DFT results

Formula; Case; Theory; Remark; NQCC C_Q for Ga-71 [MHz]
amorphous InGaZnO₄ quenched at 270 K/ps; Ga atom (bonded to 6 O at 1.93 to 2.16 Å), no defects, quench #1; LAK on r2SCAN geometries; "such values missed their lab check; a learned potential made the glass"; 5.8